Calculated properties

With a mean-field microkinetic model on RPBE//rev-vdW-DF2 (worse than guessing on published processes), we obtain for the Ru(CO)$_5$/SiH$_3$N(CH$_3$)$_2$ thermal ALD process for RuSi on Ru/Si-terminated RuSi(110) (CsCl structure) (doses: 10 Pa for 2 s then 100 Pa for 10 s, with 5 s purges) (remark: this model missed its lab check; growth from the precursor alone may be false; the model has no sink for the precursor's carbon, so any that stays limits growth; saturation is unsure, as dense layers rebuild the surface; unlimited, CVD-like growth from an endless supply of gas, off the film's composition, with solid C favoured; not yet steady) a net Ru GPC at 300 °C of 6.6 atoms/nm² and a net Si GPC at 300 °C of 9.9 atoms/nm².

Calculations on a Ga atom (bonded to 5 O; to 6 O without the defect; 2.46 Å from the defect) at an O vacancy holding one H (charge +1; as H on metal; the missing O was bonded to 1 In, 1 Ga and 2 Zn; nearest metals Zn at 1.9 Å, Zn at 1.9 Å, In at 2.2 Å, Ga at 2.5 Å and Ga at 3.6 Å) in amorphous phase of In-Ga-Zn-O with 1:4:1 cation stoichiometry with HSE06 on r²SCAN geometries (remark: such values missed their lab check; a learned potential made the glass; the sign means little, as η is near 1) yield a quadrupole interaction constant C_Q of the ⁷¹Ga nucleus of -18.6 MHz.

Calculations on the gas-phase dissociation Hf(OMe)3(SMe)⁺ → Hf(OMe)3 + SMe⁺ (rearranged) with ωB97M-V//ωB97X-D3(BJ) (remark: not checked against measurements) yield a dissociation energy (T = 0 K) of 3.75 eV.

Calculations on boron at the Σ5 (001) twist grain boundary in face-centered cubic copper (1 solute atom per 0.64 nm²) with PBEsol (remark: only its sign in r2SCAN was checked against measurements) yield a Rice-Wang embrittlement energy per solute atom, signed negative for embrittlers and positive for cohesion enhancers, solute at its lowest-energy site on either fracture surface of 0.75 eV.

Calculations on hydrogen in an interstitial position next to a cadmium-on-gallium substitution (H$_{i}$–Cd$_{Ga}$) in wurtzite gallium nitride (charge 0, atom: N with 3 Ga at 1.90 to 1.91 Å and 1 Cd at 2.16 Å, 2.2 Å from the defect) with PBEsol ΔSCF on r²SCAN geometries (remark: such values missed their lab check) yield a N 1s core-level binding energy shift from the defect-free crystal of -0.49 eV.

With ωB97X-D3(BJ), we obtain for gaseous YCl2(OSiMe3)⁻ (doublet, anion of: dichloro(trimethylsiloxo)yttrium) an Y partial atomic charge (Hirshfeld) of 0.23 e, a Hirshfeld charge on each Cl atom of -0.39 e, a sum of Hirshfeld atomic charges over the OSi(CH3)3 ligand of -0.44 e, an integrated spin density on the Y atom (Hirshfeld partitioning) of 0.93, a Hirshfeld spin population per Cl atom of 0.02 and a Hirshfeld (stockholder) spin population on the Me3SiO ligand of 0.03.

With r²SCAN on r²SCAN+rVV10 geometries, we obtain for a surface O atom (bonded to H, and to Hf of the adsorbate; accepting an H bond from O, donating an H bond to O; 1.5 Å below the adsorbate-free surface's top heavy atom) beside the adsorbed product of the step O-H* + O-Hf(NMe2)3* → (O)2Hf(NMe2)2* + HNMe2 (earlier: Hf(NMe2)4 binds at O-H and loses NMe2 as HNMe2) on amorphous InGaZnO4 with 6.9 OH per nm² (coverage 0.86 per nm²) (remark: one small patch, and a learned potential made the glass; the surface is metastable, as it has a lower form; the product may have lower forms) a Bader atomic charge q(O) in the electronic ground state of -1.40 e and a Q$_{Bader}$ of O (final state, incl. core-hole charge) of -0.91 e.

Calculations on the etch step (*Ge)2(*GeI)GeI + HF(g) → (*Ge)2(*GeI)GeF + HI(g) (HF replacing I) on Ge(100)-(2×1):I with one I on each dimer atom (simulation cell with a 1.28 nm² cross-section parallel to the surface) with HSE06-D3(BJ)//r²SCAN+rVV10 with a ωB97M-V cluster correction (remark: r2SCAN+rVV10 missed its lab check on barriers) yield a forward activation barrier starting from the adsorbed reactant of 1.48 eV, a transition-state energy relative to the separated reactants of 1.30 eV and an E$_a$,rev (from the adsorbed products) of 1.01 eV.

Calculations on an extra Ge atom in hydrogenated amorphous silicon carbide (SiC:H) with 42% H (mean over cells' lowest sites) with HSE06 on r²SCAN geometries (remark: not checked against measurements; the glass is a bond-switching model; a charge between them is left out, as it didn't stay on the guest) yield a charge-state transition level (0/2+) referenced to the VBM of 0.34 eV.

With r²SCAN molecular dynamics, we obtain for one impact of a neutral 50 eV Ar atom on Br-terminated Si(100)-(2×1) (one Br per dimer atom) (polar angle 75° from the surface normal, flight line 1.18 Å from Br 2.1 Å over the top and 0.66 Å from Br 2.1 Å over the top, slab temperature 0 K, depth = distance below the highest host atom, negative if above) (remark: one trajectory, not a mean) a net potential-energy increase ΔE$_p$ after 0.8 fs of -0.02 eV, a net potential-energy increase ΔE$_p$ after 5 fs of -0.02 eV, a net potential-energy increase ΔE$_p$ after 9.2 fs of -0.02 eV, a net potential-energy increase ΔE$_p$ after 13.4 fs of -0.03 eV, a net potential-energy increase ΔE$_p$ after 17.6 fs of -0.03 eV and a net potential-energy increase ΔE$_p$ after 21.7 fs of -0.02 eV.

With r2SCAN, we obtain for vanadium aluminum carbide (space group P6$_3$/mmc) (MAX phase, (0001)[2-1-10] shear, other stresses relaxed) an E$_{strain}$ at shear strain γ = 1.4% of 1.1 meV/atom, an E$_{strain}$ at shear strain γ = 3.5% of 7.2 meV/atom, an E$_{strain}$ at shear strain γ = 7% of 27.9 meV/atom, an E$_{strain}$ at shear strain γ = 10.5% of 60.0 meV/atom, an E$_{strain}$ at shear strain γ = 12.2% of 79.1 meV/atom and an E$_{strain}$ at shear strain γ = 14% of 99.4 meV/atom.

Calculations on the reaction Hf(NH3)Br3* → Hf(HBr)(NH2)Br2* on Hf/N-terminated HfN(100) with r²SCAN+rVV10//rev-vdW-DF2 (remark: this method puts whole depositions too far uphill; a structure isn't fully relaxed; a bond is so stretched that an adsorbate may be little more than its pieces) yield a ΔE of reaction with adsorbates at infinite separation of 1.07 eV.

Calculations on titanium disilicide (space group P6$_2$22) (C40 structure, (0001)[01-10] shear, all other stress components relaxed) with r2SCAN (remark: not checked against measurements) yield a γ$_{eng}$ at τ$_{peak}$ of 23.5 %.

Calculations on a Ga vacancy near the interface of HfO2 on GaN(0001) (6.1 Å into the GaN from interface 1, the Ga face, (0001), of GaN against HfO2, at a site bonded to 4 N, Fermi level at the VBM of GaN, against α-Ga) with r2SCAN (remark: one site in one model; not checked against measurements) yield a defect formation energy in charge state 0 of 7.46 eV, a defect formation energy in charge state -1 of 8.34 eV and a defect formation energy in charge state -2 of 9.58 eV.

Calculations on the product complex of the gas-phase abstraction MoHCp(CO)3 + O → MoCp(CO)3 + OH (triplet state) with ωB97M-V//ωB97X-D3(BJ) (remark: not checked against measurements) yield an enthalpy relative to the separated reactants at 298 K of -273.8 kJ mol⁻¹.

Calculations on an O atom (in C4H10O3P; bonded to P, and to Mo of the surface; accepting an H bond from O) of reacted BuPO3H2 (split into C4H10O3P (on Mo) and H (on O)) on (110) surface of molybdenum with a 2×1 superstructure of oxygen in threefold hollows at half-monolayer coverage (surface coverage 0.55 nm⁻²) with r²SCAN+rVV10 (remark: other products may be lower) yield a d(O–P) of 1.53 Å, an O–Mo(surf) bond length of 2.16 Å, a H···acceptor distance of the hydrogen bond accepted from O of 1.88 Å and a vertical position with respect to the top non-H surface atom prior to adsorption of 0.9 Å.

Calculations on Mg on Ti's site next to Y on Ti's site in anatase TiO2 (space group I41/amd) (in its lowest form at each charge) with r2SCAN (remark: the pair may not be bound; its two charges lie on unlike sites or axes; not checked against measurements) yield a charge-state transition level (3-/-) referenced to the VBM of 0.66 eV, a pressure derivative of the (-1/-3) level position above the valence-band maximum of -4 meV/GPa and a d[E$_C$ − ε(-1/-3)]/dP of 0 meV/GPa.

Calculations on an ordered monolayer of the alcohol C12H26O (R-OH → RO* + H*, R = dodecyl, H* on a surface anion) on pristine MgO(100) (3.25 × 10¹⁴ molecules/cm², 2 per cell) with optB88-vdW on rev-vdW-DF2 geometries (remark: this kind of calculation missed its lab check; such changes were mostly too negative; protons moved, so the layer isn't quite the equation's product) yield a coating-induced vacuum level shift without band bending of 0.04 eV.

With binary-encounter-Bethe (BEB) theory on Hartree-Fock orbitals with an ωB97M-V threshold, we obtain for gaseous Ge(NH2)3 (name: triamidogermanium) (remark: this method missed its lab check) a peak electron-impact TICS of 11.0 Å².

With RPBE on rescaled rev-vdW-DF2 geometries, we obtain for substitutional H at the Rh site 2.3 Å below the Al/Rh-terminated RhAl(110) surface (H off-centre in the vacancy, vacancy formation energy included) (remark: the same calculation in rev-vdW-DF2 missed its lab check on pure metals) a H-for-Rh substitution energy vs. ½ H$_2$(g) and bulk Rh of 2.41 eV and an energy of segregation from the corresponding site 4.3 Å deep to this site (negative if favorable) of -0.36 eV.

With HSE06 + transition-state theory with a kT/h prefactor, we obtain for a Si dangling bond (backed by three Si, a centre of the Pb family) near the interface of SiO$_2$/Si(001) (model 3) (0.9 Å into the Si from interface 1, total charge 0, reaction: Si-H + H2O → Si-OH + H2) (remark: one path at one site in one model; not checked against measurements) a log10 of the ZPE-corrected reverse rate constant in s⁻¹ at 125 °C of -9.1 and a log10 of the ZPE-corrected reverse rate constant in s⁻¹ at 400 °C of 0.1.

With r²SCAN on HSE06 geometries, we obtain for N on O's site next to Sc on Hf's site in monoclinic HfO2 (space group P21/c) (charge -1, spin 1/2, on the O site with 4 Hf at a mean 2.20 Å, about C1 symmetry, nucleus: O with 3 Hf at 2.11 to 2.23 Å and 1 Sc at 2.22 Å, 2.75 Å from the atom with the most spin) (remark: this charge is never the stable one) a ¹⁷O quadrupolar coupling constant C$_Q$ of -0.73 MHz and a net unpaired spin inside the atomic Voronoi polyhedron of 0.029 electrons.

With r2SCAN, we obtain for a beryllium-on-silicon substitution (Be$_{Si}$) in hafnon (hafnium silicate) (remark: this charge state isn't settled) a closest beryllium–oxygen distance, charge state +1 of 1.58 Å and a displacement of Be from the lattice site in charge state +1 of 0.03 Å.

With r²SCAN+rVV10, we obtain for Fe_4 on O-terminated TiN(111), O filling every site of the next N layer (prior to any reaction with the substrate) (remark: this method missed its lab check; an idealized termination) a heaped or upright form energy, taken relative to the flat-lying form of -0.27 eV.